First-principles data

bare Cu(111), C atom (bonded to H, 2 C and Hf; one of 5 alike) of intact adsorbed HfCp(NMe2)3, coverage 0.67 per nm² by r2SCAN on r2SCAN+rVV10 geometries (remark: a charge-transfer final state, so the main line may lie higher) → Bader charge on core-ionised C, counting the hole's positive charge -1.28 e, core-hole-induced increase in the adsorbate's Bader electron count (overestimates CT) 0.72
amorphous HfO2 with 6.7 OH groups/nm², C atom (bonded to H and 2 O) of intact adsorbed HCOOH, surface coverage 0.84 nm⁻² by r2SCAN on r2SCAN+rVV10 geometries (remark: one small patch, and a learned potential made the glass; at best metastable, as a reacted form is lower; less sure, as electrons probably drifted into a level that the hole pulls down) → Bader charge on core-ionised C, counting the hole's positive charge 0.47 e, core-hole-induced increase in the adsorbate's Bader electron count (overestimates CT) 0.44
Ru(0001) surface with a 1/4 ML p(2×2) oxygen adlayer in hcp hollow sites, C atom (in C2H6ClSi; bonded to 3 H and Si; one of 2 alike) of reacted SiMe2Cl2 (split into C2H6ClSi (on O and Ru) and Cl (on Ru)), surface coverage 0.99 nm⁻² by r2SCAN on r2SCAN+rVV10 geometries (remark: other products may be lower) → Bader charge on C in the ground state -0.77 e
4H-SiC (space group P63mc), B on Si's site next to F on C's site, 4H polytype, charge 0, on the C site with 4 Si at 1.89 Å and the Si site with 4 C at 1.89 to 1.90 Å by r²SCAN → mean Bader charge on 2 C atoms at 1.9 Å from the defect centre -2.61 e, atoms-in-molecules (AIM) charge of one carbon atom 2.3 Å from the defect's center -2.60 e, atoms-in-molecules (AIM) charge of one silicon atom 2.6 Å from the defect's center 2.86 e, q_Bader(Si) at 2.8 Å from the defect centre (mean of 2 atoms, lower-valued of 2 distinct sets there) 2.07 e, Bader charge on a single Si atom at 2.8 Å from the defect centre, the higher of 2 distinct values there 2.71 e, mean Bader charge on 2 C atoms at 3.1 Å from the defect centre -2.75 e
pristine rhodium (111) substrate, C atom (in C6H5CoO; bonded to H, 2 C and Co; one of 5 alike) of the adsorbed product of the step CoCp(CO)2 → Co(C5H5)(CO)* + CO*, surface coverage 1.01 nm⁻² by r2SCAN on r2SCAN+rVV10 geometries (remark: the product may have lower forms; a charge-transfer final state, so the main line may lie higher) → Bader charge on core-ionised C, counting the hole's positive charge -1.23 e, core-hole-induced increase in the adsorbate's Bader electron count (overestimates CT) 0.84
bare Mo(110), C atom (bonded to 3 H and N; one of 6 alike) of intact adsorbed ZrCp(NMe2)3, coverage 0.89 per nm² by r2SCAN on r2SCAN+rVV10 geometries → Bader charge on C in the ground state 0.29 e, Bader charge on core-ionised C, counting the hole's positive charge -0.81 e, core-hole-induced increase in the adsorbate's Bader electron count (overestimates CT) 0.62, range (max − min) of C 1s shifts over like atoms in the initial-state approximation 0.35 eV
bare W(110), C atom (in C5H15N2Si; bonded to 3 H and Si, and to W of the surface) of reacted SiMe2(NMe2)2 (split into C5H15N2Si (on W) and CH3 (on W)), coverage 0.88 per nm² by r2SCAN on r2SCAN+rVV10 geometries (remark: other products may be lower) → Bader charge on C in the ground state -0.75 e, Bader charge on core-ionised C, counting the hole's positive charge -1.41 e, core-hole-induced increase in the adsorbate's Bader electron count (overestimates CT) 0.62
bare Pt(111), C atom (in C9H9O3Ru; bonded to 2 H, C and Ru; C-C 1.43 Å, C-Ru 2.18 Å) of the adsorbed product of the step Ru(dmbd)(CO)3 → C9H9O3Ru* + H* (Ru(dmbd)(CO)3 dissociates at a C-H bond of one of the diene's methyls; dmbd = 2,3-dimethylbutadiene), coverage 0.94 per nm² by r2SCAN on r2SCAN+rVV10 geometries (remark: the program warned about the relaxation's electronic state; the product may have lower forms) → Bader charge on C in the ground state -0.11 e